{"formula": "β-Mg3As2", "sg": "P-3m1", "xc": "PBEsol's bands and phonons, by Fröhlich's formula", "Fröhlich coupling α of the more strongly coupled carrier": 0.6}